Computed values

Br/Al(110) at a coverage of 4.4 atoms/nm², recoil ejection of Br from the surface, Br knocked outward at 0° to the surface normal, no atom higher, 1 Br-Al bond to the substrate, 0.90 nm² supercell at 0 K; r2SCAN molecular dynamics (remark: this method missed its lab check on differences between elements' cohesive energies; from the kinematics of one elastic head-on hit from behind, so not a sputtering threshold); minimum He ion energy to give the threshold recoil: 20.7 eV; minimum Ne ion energy to give the threshold recoil: 5.85 eV; minimum Ar ion energy to give the threshold recoil: 4.24 eV; minimum Kr ion energy to give the threshold recoil: 3.77 eV; minimum Xe ion energy to give the threshold recoil: 4.01 eV; minimum electron energy to give the threshold recoil: 123 keV